compound & space group & case & theory & remark & result \\
\hline
FeCoPtNi & Pmmm & - & GGA-PBE & doubtful: it includes the strain energy of another functional's geometry & E$_{f}$ -0.14 eV atom⁻¹ \\
IrNi5Cu2Al8 & Cmmm & +1.2% uniaxial strain along [100] & GGA-PBEsol & - & N(E) within ~0.4 eV of E$_{F}$ 0.360 states/eV per atom; E$_{strain}$ 0.320 meV atom⁻¹; σ (uniaxial, tension positive) 0.565 GPa \\
SnGaSbSe$_{4}$ & - & 2D sheet & r²SCAN & doubtful & valence band maximum below the vacuum level 5.04 eV \\
PdNi$_{7}$Ge$_{4}$Si$_{4}$ & Pm & under uniaxial strain of +1.6% in the [001] direction & r²SCAN & - & first-shell Si bond distance (max.) 2.818 Å; mean transverse normal strain -0.535 % \\